Calculated properties

Calculations on Bi replacing Sb (9-fold site) in Ti2SiSb3 [P-4m2, No. 115] (1 of 12 replaced) with r²SCAN yield a unit-cell parameter a of 3.810 Å, a lattice constant c of 8.268 Å, an average of the 9 shortest interatomic distances from the doping site of 3.120 Å and a relative change in volume per atom of 0.790 %.
With r²SCAN, we obtain for Ti replacing Nb (next to 3 C and 3 N) in Zr3Nb2CN4 [Cm, No. 8] (1 of 6 replaced) a unit-cell parameter a of 5.553 Å, a b lattice parameter of 3.206 Å, a lattice constant c of 13.14 Å, an average of the 6 shortest interatomic distances from the doping site of 2.206 Å and a relative change in volume per atom of -0.570 %.
With GGA-PBEsol, we obtain for Ga7P2As4Sb [Cm, No. 8] a unit-cell parameter a of 6.936 Å, a b lattice parameter of 4.004 Å and a lattice constant c of 23.02 Å.
With HSE, we obtain for NaAuPbSe2 [P2/c] a unit-cell parameter a of 7.292 Å, a b lattice parameter of 4.960 Å, a lattice constant c of 7.911 Å, a theoretical density of 6.923 g/cc, a nearest-neighbor distance averaged over all atoms of 2.640 Å and a conventional unit cell angle β of 101.2 °.
With r²SCAN, we obtain for In3PAs2 [Imm2, No. 44] a unit-cell parameter a of 4.273 Å, a b lattice parameter of 12.81 Å, a lattice constant c of 6.036 Å, a theoretical density of 5.278 g/cc, a nearest-neighbor distance averaged over all atoms of 2.589 Å and a shortest interatomic distance of 2.561 Å.
With GGA-PBEsol, we obtain for Mn replacing Mg in CaMg2Y3 [P4/mmm, No. 123] (1 of 8 replaced) a unit-cell parameter a of 3.730 Å, a lattice constant c of 12.49 Å, an average of the 8 shortest interatomic distances from the doping site of 3.076 Å and a relative change in volume per atom of -1.526 %.
Calculations on P replacing S in Cd4SSe3 [Pmm2, No. 25] (1 of 4 replaced) with r²SCAN yield a unit-cell parameter a of 4.296 Å, a b lattice parameter of 8.581 Å, a lattice constant c of 6.059 Å, an average of the 4 shortest interatomic distances from the doping site of 2.504 Å and a relative change in volume per atom of -0.042 %.
With r²SCAN, we obtain for AcAuAsH [P3m1, No. 156] a unit-cell parameter a of 4.458 Å and a lattice constant c of 4.677 Å.